DFT results

r2SCAN+rVV10 with HSE06 band edges gives CoSi2 (110)/single-layer PtSe2 (remark: this method failed a lab check: a barrier's change between two contacts, against spectra) an Ec − EF at the interface of 0.954 eV and an EF − Ev at the interface of 0.787 eV. r2SCAN with HSE06 band edges predicts that the interface between ScSi and Si (111), with interfacial B (remark: this method failed its lab check) has an Ec − EF at the interface of 0.47 eV and an EF − Ev at the interface of 0.65 eV. r2SCAN with HSE06 band edges predicts that MoNi3 on ZnO(0001) (remark: this method failed its lab check) has an Ec − EF at the interface of 0.12 eV and an EF − Ev at the interface of 2.37 eV. r2SCAN+rVV10 with HSE06 band edges gives P-3m1 TiSe2(0001) on Fm-3m CaTe(100) (remark: this method failed a lab check: a barrier's change between two metals on one substrate) an Ec − EF at the interface of 2.08 eV and an EF − Ev at the interface of -0.05 eV. r2SCAN+rVV10 with HSE06 band edges predicts that Ti (10-11)/single-layer MoS2 (remark: the sheet didn't stay whole; this method failed a lab check: a barrier's change between two contacts, against spectra) has an Ec − EF at the interface of 0.991 eV and an EF − Ev at the interface of 1.087 eV. r²SCAN predicts that the interface of Au(001) on β-Ga2O3(100) (remark: an idealized interface; this method failed its lab check on Si and Ge) has an n-type Schottky barrier height of 0.17 eV and a hole barrier height of 2.86 eV. r2SCAN+rVV10 with HSE06 band edges predicts that Fd-3m PrPt2(100) on I41/a BaMoO4(001) (remark: this method failed a lab check: a barrier's change between two metals on one substrate; 4f levels left out) has an Ec − EF at the interface of 1.06 eV and an EF − Ev at the interface of 4.47 eV. r2SCAN+rVV10 with HSE06 band edges gives the TaN (10-10) (P-62m)/Li3PO4 (100) interface (remark: this method failed a lab check: a barrier's change between two metals on one substrate) an Ec − EF at the interface of 2.65 eV and an EF − Ev at the interface of 5.32 eV. r2SCAN with HSE06 band edges predicts that the interface between AuGa2 and GaAs (001) (remark: this method failed a lab check: a barrier's change between two contacts on one III–V crystal; this method failed a lab check: a barrier's change between two nitrides or other such compounds on Si or Ge) has an Ec − EF at the interface of 0.85 eV and an EF − Ev at the interface of 0.37 eV. r2SCAN+rVV10 with HSE06 band edges predicts that the TaN (10-10) (P-6m2)/Sr2TiO4 (001) interface (remark: this method failed a lab check: a barrier's change between two metals on one substrate) has an Ec − EF at the interface of 2.83 eV and an EF − Ev at the interface of 0.71 eV. HSE predicts that substitutional Ga on the Si site at the type-B CoSi2/Si(111) interface (1.95×10¹⁴/cm²) (remark: an idealized interface; the same calculation in r2SCAN failed its lab check) has an n-type Schottky barrier height of 0.78 eV and a hole barrier height of 0.38 eV. r2SCAN+rVV10 with HSE06 band edges predicts that Fd-3m HfMo2(100) on Fdd2 TiP2S6(100) (remark: this method failed a lab check: a barrier's change between two metals on one substrate) has an Ec − EF at the interface of 0.66 eV and an EF − Ev at the interface of 1.67 eV. r2SCAN+rVV10 with HSE06 band edges gives the CuAu3 (100)/SrBi2Ta2O9 (100) interface (remark: this method failed a lab check: a barrier's change between two metals on one substrate) an Ec − EF at the interface of 0.78 eV and an EF − Ev at the interface of 2.96 eV. r2SCAN with HSE06 band edges gives the interface between ScPd and O-terminated diamond (110) (remark: this method failed its lab check) an Ec − EF at the interface of 4.23 eV and an EF − Ev at the interface of 1.06 eV. r2SCAN with HSE06 band edges predicts that TiRe on AlN(000-1) (remark: this method failed its lab check) has an Ec − EF at the interface of 2.32 eV and an EF − Ev at the interface of 3.29 eV. r2SCAN with hybrid band edges predicts that amorphous Mg0.9Al0.1O1.05 on monolayer MoS2 (remark: a learned potential made the glass; this method failed its lab check) has an electron injection barrier of 2.899 eV and a hole injection barrier of 0.736 eV. r2SCAN+rVV10 with HSE06 band edges gives Co(0001) on MgWO4(010) (wolframite structure) an Ec − EF at the interface of 0.75 eV. r2SCAN with HSE06 band edges predicts that Ho on InGaAs2(001) (remark: this method failed a lab check: a barrier's change between two contacts on one III–V crystal; this method failed a lab check: a barrier's change between two nitrides or other such compounds on Si or Ge; 4f levels left out) has an Ec − EF at the interface of -0.49 eV and an EF − Ev at the interface of 1.01 eV. r2SCAN+rVV10 with HSE06 band edges predicts that the Sc3InN (110)/GaP (110) interface (remark: this method failed a lab check: a barrier's change between two metals on one substrate) has an Ec − EF at the interface of 1.13 eV and an EF − Ev at the interface of 1.08 eV. r2SCAN with HSE06 band edges predicts that the interface between Hf3Rh5 and GaAs (001) (remark: this method failed its lab check) has an Ec − EF at the interface of 0.56 eV and an EF − Ev at the interface of 0.66 eV. r2SCAN with HSE06 band edges gives the interface between CoZn13 and β-Ga2O3 (001) (remark: this method failed its lab check) an Ec − EF at the interface of 0.86 eV and an EF − Ev at the interface of 3.32 eV. r2SCAN with HSE06 band edges gives the interface between Yb and Ge (111) an Ec − EF at the interface of 0.34 eV and an EF − Ev at the interface of 0.31 eV. r2SCAN with HSE06 band edges predicts that the interface between RuO2 and 4H-SiC (0001) (remark: this method failed its lab check) has an Ec − EF at the interface of 1.75 eV and an EF − Ev at the interface of 1.38 eV. r2SCAN with HSE06 band edges predicts that the interface between CoSi2 and Si (001), with interfacial S (remark: this method failed its lab check) has an Ec − EF at the interface of 0.63 eV and an EF − Ev at the interface of 0.49 eV. r2SCAN+rVV10 with HSE06 band edges gives the NdGa2 (10-12)/cubic SrZrO3 (100) interface (remark: this method failed a lab check: a barrier's change between two metals on one substrate; 4f levels left out) an Ec − EF at the interface of 0.96 eV and an EF − Ev at the interface of 3.89 eV. r2SCAN+rVV10 with HSE06 band edges gives Fm-3m PtSn2(110) on P31c Si3N4(10-10) (remark: this method failed a lab check: a barrier's change between two metals on one substrate) an Ec − EF at the interface of 4.45 eV and an EF − Ev at the interface of 1.69 eV. r2SCAN+rVV10 with HSE06 band edges predicts that Pd (111) on a Sr-terminated SrSnO3 (010) substrate has an Ec − EF at the interface of 1.08 eV. r2SCAN+rVV10 with HSE06 band edges predicts that Im-3m W(110) on Pnma TaVO5(100) (remark: this method failed a lab check: a barrier's change between two metals on one substrate) has an Ec − EF at the interface of 0.16 eV and an EF − Ev at the interface of 3.34 eV. r2SCAN+rVV10 with HSE06 band edges predicts that the Ta2AlC (0001)/CuAlTe2 (103) interface (remark: this method failed a lab check: a barrier's change between two metals on one substrate) has an Ec − EF at the interface of 1.74 eV and an EF − Ev at the interface of 0.37 eV. r2SCAN with HSE06 band edges gives the interface between La3S4 and β-Ga2O3 (001) (remark: this method failed its lab check) an Ec − EF at the interface of -0.05 eV and an EF − Ev at the interface of 4.24 eV. r2SCAN+rVV10 with HSE06 band edges predicts that the 1T'-MoTe2 (001)/Sr4P2O (001) interface (remark: this method failed a lab check: a barrier's change between two metals on one substrate) has an Ec − EF at the interface of 1.55 eV and an EF − Ev at the interface of 0.36 eV. r2SCAN+rVV10 with HSE06 band edges gives P-31m Ta2N(10-10) on Pnma GdScO3(110) (remark: this method failed a lab check: a barrier's change between two metals on one substrate; 4f levels left out) an Ec − EF at the interface of 1.69 eV and an EF − Ev at the interface of 4.59 eV.